Calculated properties

| compound | symmetry | system | method | remark | result |
|---|---|---|---|---|---|
| PtAu3 | - | (110)-oriented slab, ≈8-Å-thick layer, film plane {100} in the underlying cubic frame, outermost Au exchanged for Fe | DFT-r2SCAN | - | density of states within about 0.2 eV of the Fermi level 0.812 states/eV per atom; spin polarisation near the Fermi level -70.77 %; largest spin moment on one atom 3.413 μB |
| Nb2MoRu | Fm-3m | Pb substituting for Mo, 1 in 8 | DFT-HSE06 | - | density of states within about 0.4 eV of the Fermi level 0.423 states/eV per atom |
| V3O7 | Pmmn | neutral oxygen vacancy (Vac_O) (site 1 of 3), simulation box of 40 atoms | HSE06+D3(BJ) | - | computed widest gap near the Fermi level 1.448 eV; computed gap between filled and empty levels 0.464 eV; net spin moment of the cell 6 μB; largest spin moment on one atom 1.273 μB |
| La6GeSe5 | C2/m | (010) surface plane, d_slab = 12.8 Å | r²SCAN+SOC | - | density of states within about 0.2 eV of the Fermi level 0.554 states/eV per atom |
| Ru5Rh2Al7 | P2/m | Ag substituting for Ru (site 2 of 3), 1 in 10 | DFT-r2SCAN | - | lattice constant a 6.680 Å; lattice constant b 2.996 Å; lattice constant c 9.438 Å; mean distance from the doped site to its 8 nearest neighbours 2.686 Å; change in volume per atom 0.966 % |
| AgSnAsTe3 | P2_1/m | - | DFT-HSE06 | - | computed widest gap near the Fermi level 0.791 eV; computed gap between filled and empty levels 0.791 eV |
| Cd7HgS2Se6 | P3m1 | neutral cadmium vacancy (V_Cd) (site 2 of 3), simulation box of 32 atoms | GAM | doubtful: the moment doesn't fit the electron count, so bands are partly filled on this k-mesh | computed widest gap near the Fermi level 0.796 eV; computed gap between filled and empty levels 0.000 eV |
| ScPd4As2 | P4_2/mnm | (001) surface plane, d_slab = 10.0 Å | DFT-PBEsol | - | surface energy 1.34 J/m² |
| ZrTiV2Si8 | P1 | neutral silicon vacancy (Vac_Si) (next to 6 Si, 2 Ti, 2 V and 2 Zr), simulation box of 36 atoms | DFT-r2SCAN | - | mean outward shift of the defect site's first shell of neighbours -0.023 Å; largest shift of a host atom 0.253 Å |
| YSc5P6 | C2/m | (010) surface plane, d_slab = 5.6 Å | DFT-r2SCAN | - | computed band gap 0.00 eV |
| MgY2Sc | - | (110) film, about 7 Å thick, with Cd for the outermost Mg | DFT (LDA) | - | density of states within about 0.2 eV of the Fermi level 1.729 states/eV per atom |
| Sn3S5Se | Cm | - | HSE06+D3 | - | mean distance from Sn to its 6 nearest neighbours 2.581 Å |
| PdCo2NiGe2 | P3m1 | - | DFT-HSE06 | - | density of states within about 0.4 eV of the Fermi level 0.239 states/eV per atom; spin polarisation near the Fermi level -15.51 %; largest spin moment on one atom 1.849 μB |
| Sr2CoPtO6 | - | (100) film, about 8 Å thick, with S for the outermost O | DFT-HSE06 | - | largest spin moment on one atom 2.761 μB |
| K2NaGaI4 | P2/m | Se substituting for I (next to 2 Ga, 3 K and 1 Na), 12.5% Se | DFT-PBEsol | - | computed widest gap near the Fermi level 1.949 eV; computed gap between filled and empty levels 0.000 eV |
| Sr2Ir3AuGa4 | C222 | - | DFT-PBEsol | - | density of states within about 0.4 eV of the Fermi level 0.465 states/eV per atom |